When TiRu₂MoN₄ (titanium ruthenium molybdenum nitride) (P3̄m1) (pressurized to 6 GPa) is calculated with PET-MAD-S 1.6 (machine-learned potential), the atomic volume is 9.6 Å3/atom.